* Ag8As (I4/mmm, tetragonal), (100) face, 17.3 Å thick: DFT-r2SCAN density of states within about 0.2 eV of the Fermi level 0.312 states/eV per atom
* Pt2IrMo3 (P2/m, monoclinic), (100) face, 9.7 Å thick: v2-sregTM density of states within about 0.2 eV of the Fermi level 0.807 states/eV per atom
* Ag2RhZr (I4/mmm, tetragonal), (100) face, 7.6 Å thick: HSEsol density of states within about 0.2 eV of the Fermi level 0.353 states/eV per atom
* Ga6NiLa2 (Fm-3m, cubic), (111) face, 15.3 Å thick: BEEF-vdW density of states within about 0.2 eV of the Fermi level 0.433 states/eV per atom
* Y2Mg3 (P4/mmm, tetragonal), (110) face, 7.9 Å thick: DFT-r2SCAN density of states within about 0.2 eV of the Fermi level 1.001 states/eV per atom
* ZnNi8Co2 (C2/m, monoclinic), (100) face, 12.2 Å thick: DFT-HSE06 density of states within about 0.2 eV of the Fermi level 0.214 states/eV per atom, spin polarisation near the Fermi level 1.93 %, largest spin moment on one atom 2.356 μB
* GeSiCSn (Pmm2), (010) surface, 5.6 Å film: r2SCAN+D3(BJ) density of states within about 0.2 eV of the Fermi level 0.412 states/eV per atom
* Rh2W (I4_1/amd, tetragonal), (101) face, 7.6 Å thick: DFT-HSE06 density of states within about 0.2 eV of the Fermi level 0.538 states/eV per atom
* Al3Cu2CoZrSc2 (Amm2, orthorhombic), (010) face, 11.3 Å thick: DFT-PBEsol density of states within about 0.2 eV of the Fermi level 0.860 states/eV per atom
* AuBa2N2 (C2/c, monoclinic): vdW-DF3-opt1 density of states within about 0.2 eV of the Fermi level 0.621 states/eV per atom
* WAs2 (Cmc2_1, orthorhombic), (010) face, 5.9 Å thick: DFT (LDA) density of states within about 0.2 eV of the Fermi level 0.773 states/eV per atom
* ZrHfB4 (P6/mmm, hexagonal), (11-20) face, 6.3 Å thick: DFT-r2SCAN density of states within about 0.2 eV of the Fermi level 0.368 states/eV per atom